crystal  symmetry  case  functional  remark  result
Al1 Ir2 Y1 Zr1  I-4m2, No. 119  under uniaxial strain of +2.4% in the [001] direction  LDA  -  density of states within about 0.2 eV of the Fermi energy 0.688 states/eV per atom; uniaxial stress (tension positive) 3.654 GPa
Mo2 V1  Cmcm, No. 63  -  PBEsol+DMFT  -  largest long-lived d-shell local moment in the paramagnetic state 0.111 Bohr magnetons; largest instantaneous d-electron local moment 1.844 Bohr magnetons; quasiparticle mass enhancement 1.162
As1 In4 P1 Sb2  Cm, No. 8  under +2.4% shear between [010] and [100]  r²SCAN  -  nearest-neighbor distance averaged over all atoms 2.651 Å; shortest P–X distance (X in the first shell) 2.572 Å; longest P bond length in the first coordination shell 2.630 Å
As1 Ca2 Cl1 Mg2 Se2  Imm2, No. 44  -  r²SCAN+D3(BJ)  without LO-TO splitting  top zone-centre optical mode 289 cm^-1